{"formula": "Si: silicon with 2 Cu and 1 H added, and 1 Si removed, in charge state +1, structure e26fcb", "xc": "PBEsol", "energy relative to the starting structure [eV]": -0.23}